[DFT-r2SCAN] D022 VPd₃ (100) surface, t_film = 5.7 Å (remark: not the ground state; doubtful: it includes the strain energy of another functional's geometry): surface energy = 1.9 J/m²
[r2SCAN+SOC] Zr3Ga5 (space group Cmcm): average DOS within approximately ±0.4 eV of the Fermi level = 0.358 states/eV per atom
[DFT-r2SCAN] BaAg₃In (100) surface (space group I4mm), t_film = 5.0 Å: average DOS within approximately ±0.2 eV of the Fermi level = 0.538 states/eV per atom
[MACE-MPA-0 (machine-learned potential)] K₄InBr₅ (space group I4/m) (remark: without LO-TO splitting): highest phonon wavenumber at q = 0 (without LO–TO splitting) = 109 cm⁻¹